Simulation summary

Calculations on the reaction Y-O-H* + SiH3(NiPr2) → Y-O-SiH3* + HNiPr2 (next cycle's ligand exchange; following O-H* + YCp3 → O-Y(C5H5)2* + CpH and then O-Y(C5H5)2* + H2O → O-Y(C5H5)(OH)* + CpH and then O-Y(C5H5)(OH)* + H2O → O-Y(OH)2* + CpH; the grafted Y is bonded to three O and one OH of the surface) on α-cristobalite SiO2(101) with 4.9 single silanols per nm² (1.63 nm² cell) with HSE06-D3(BJ)//r2SCAN+rVV10 (remark: r2SCAN+rVV10 missed its lab check on barriers; a barrierless path may exist; a surface group had already gained or lost an atom, unlike in the equation; the reference surface relaxed to a lower form; the starting fragment isn't quite the equation's) yield a ΔE‡ relative to the adsorbed reactants of 0.53 eV, an ETS relative to the separated reactants of -0.29 eV, an Ea,rev (from adsorbed products) of 1.05 eV and an overall energy barrier including desorption (largest rise from any state to a subsequent one) of 0.53 eV.